DFT results

When pyrite platinum pernitride ((001) plane strained biaxially by +1.6%, remaining dimensions unchanged) is calculated with HISS, the average electron effective mass is 0.61 m0.

We ran DFT-HSE06 on Al₅GaN₅As (P1) (+1.2% biaxial strain parallel to (001)) and found that its average electron effective mass is 0.26 m0.

We ran HSE06+D3(BJ) on C₁₂H₁₀Cl₂HgN₂O₄ (P1̄) (pressurized to 2 GPa) and found that its average electron effective mass is 2.92 m0.

We ran DFT-r2SCAN on Li₇NbO₆ (R3) (+2% biaxial strain parallel to (112̄0)) (remark: doubtful) and found that its average electron effective mass is 2.96 m0.

When C₇H₆FN₃O₄S₂ (P1) is calculated with DFT (LDA) (remark: doubtful), the average electron effective mass is 6.90 m0.

We ran DFT-PBEsol on Sr2TeSeV4O16 (C2/m) (at 1.5 GPa) and found that its average electron effective mass is 1.16 m0.

We ran r²SCAN+D3(BJ) on C₈H₁₄O₄ (P1) (pressurized to 2 GPa) (remark: doubtful) and found that its average electron effective mass is 6.79 m0.

We ran DFT-PBEsol on CsBe₄As₃ (P4/mmm) (-3% [001] uniaxial strain) (remark: doubtful) and found that its average electron effective mass is 0.34 m0.

When Ga₇AlS₈ (P3m1) is calculated with DFT (LDA), the average electron effective mass is 0.60 m0.

When C₄H₁₀N₂O₄ (P2₁2₁2₁) (-0.5% biaxial strain parallel to (001)) is calculated with EV93, the average electron effective mass is 3.39 m0.

When SnS (tin monosulfide) (P2₁/m) ((001) plane strained biaxially by +2%, remaining dimensions unchanged) is calculated with r²SCAN+rVV10, the average electron effective mass is 0.23 m0. Experiment gives unstrained SnS (Pnma) an electron mass of 0.45 m_e (density-of-states, approximate).

When AuBr₃ (gold(III) bromide) (P2₁/c) is calculated with HLE17, the average electron effective mass is 1.24 m0.

When KVCl₆ (F4̄3m) is calculated with DFT-HSE06 (remark: doubtful), the average electron effective mass is 2.24 m0.

We ran MGGAC on Li₃YAs₂ (P3̄m1) and found that its average electron effective mass is 0.37 m0.

When C₈H₄As₂ (P2₁/c) (pressurized to 2 GPa) is calculated with rVV10, the average electron effective mass is 0.73 m0.

When 4H-silicon carbide (sheared by +1.2% between the [11̄00] and [0001] axes) is calculated with DFT-PBEsol (remark: doubtful), the average electron effective mass is 0.35 m0. Measurements on unstrained SiC (4H, P63mc) find an electron mass of 0.36 m_e (300 K).